Calculated properties

## InGaZnO4 (R3m) with Ta on 11.1% of the Zn sites (1.4×10²¹ cm⁻³), crystal with Ga and Zn in separate layers, periodic array of neutral dopants, at the undoped r2SCAN lattice, site symmetry m, no spin-orbit coupling
r²SCAN results
remark: not checked against measurements; another form is close in energy, and other methods may prefer it
shift of the valence band edge on doping (aligned at the host's cores): -0.201 eV
spectral weight kept by the valence band edge: 63 %
share of the valence band edge on Ta: 0.3 %
spin splitting of the valence band edge (minority minus majority): 0.003 eV
shift of the conduction band edge on doping (aligned at the host's cores): -0.083 eV
spectral weight kept by the conduction band edge: 99 %

## cubic SrTiO3 (Pm-3m) with Ce on 12.5% of the Ti sites (2.1×10²¹ cm⁻³), periodic array of neutral dopants, at the undoped r2SCAN lattice, no spin-orbit coupling
LAK on r2SCAN geometries results
remark: not checked against measurements; forms that distort the whole host were lower
shift of the valence band edge on doping (aligned at the host's cores): -0.099 eV
spectral weight kept by the valence band edge: 98 %
share of the valence band edge on Ce: 0.0 %
shift of the conduction band edge on doping (aligned at the host's cores): 0.069 eV
spectral weight kept by the conduction band edge: 64 %
share of the conduction band edge on Ce: 0.2 %

## Sn_Ti-doped TiO2 anatase (I41/amd) at 1.56% Ti-site occupancy (4.6×10^20 cm^-3), periodic charge-neutral doping, pristine r2SCAN lattice constants, SOC not included
r²SCAN results
remark: not checked against measurements
shift of the valence band edge on doping (aligned at the host's cores): -0.005 eV
spectral weight kept by the valence band edge: 100 %
share of the valence band edge on Sn: 0.0 %
shift of the conduction band edge on doping (aligned at the host's cores): 0.023 eV
spectral weight kept by the conduction band edge: 97 %
share of the conduction band edge on Sn: 0.0 %

## crystalline InGaZnO4 (R3m) at a substitutional Lu doping level of 1.4×10²¹/cm³ (Ga-site fraction 11.1%), layered Ga/Zn ordering, periodically repeated neutral impurities, r2SCAN lattice of the pure host crystal, spin-orbit coupling not included
LAK on r2SCAN geometries results
remark: not checked against measurements
shift of the valence band edge on doping (aligned at the host's cores): 0.011 eV
spectral weight kept by the valence band edge: 98 %
share of the valence band edge on Lu: 0.3 %
shift of the conduction band edge on doping (aligned at the host's cores): 0.111 eV
spectral weight kept by the conduction band edge: 97 %
share of the conduction band edge on Lu: 1.6 %

## MgZnO2 (space group 26, Pmc2₁) with an Si concentration of 6.6×10²⁰ cm⁻³ on Zn sites (3.12% of them), chemically ordered alloy, periodic neutral impurities, r2SCAN lattice of the undoped host, spin-orbit coupling neglected
TASK on r2SCAN geometries results
remark: not checked against measurements
shift of the valence band edge on doping (aligned at the host's cores): 0.020 eV
spectral weight kept by the valence band edge: 89 %
share of the valence band edge on Si: 0.0 %
shift of the conduction band edge on doping (aligned at the host's cores): -0.145 eV
spectral weight kept by the conduction band edge: 98 %
share of the conduction band edge on Si: 0.7 %

## diamond (Fd-3m) with Sn on 0.781% of the C sites (1.4×10²¹ cm⁻³), periodic array of neutral dopants, at the undoped r2SCAN lattice, no spin-orbit coupling
HSE06 on r2SCAN geometries results
remark: not checked against measurements
shift of the valence band edge on doping (aligned at the host's cores): 0.416 eV
spectral weight kept by the valence band edge: 59 %
share of the valence band edge on Sn: 14 %
shift of the conduction band edge on doping (aligned at the host's cores): -0.017 eV
spectral weight kept by the conduction band edge: 96 %
share of the conduction band edge on Sn: 2.7 %